Simulation summary

Task: estimate the r²SCAN+rVV10 result for FeCoPI (Pmm2, orthorhombic).
Answer: electronic DOS in a window of about ±0.2 eV centered on the Fermi energy 0.515 states/eV per atom and mean magnitude of the group velocity on the Fermi surface 3.200 10⁵ m/s

Q: What does DFT-HSE06 give for Sn6SiGe3 (Imm2, orthorhombic)?
A: The mean atomic volume is 30 A^3/atom.

Task: estimate the EAM (force field) result for Ag (Im-3m) (+2.4% uniaxial strain along [001]).
Answer: strain-induced change in total energy -0.463 meV per atom and applied uniaxial stress (σ > 0 for tension) -0.396 GPa

Q: What does evGW0@PBEsol give for Ga3Al4P6As (R3m, rhombohedral) ((0001) in-plane biaxial strain of +2.4%)?
A: The calculated band gap is 1.8 eV.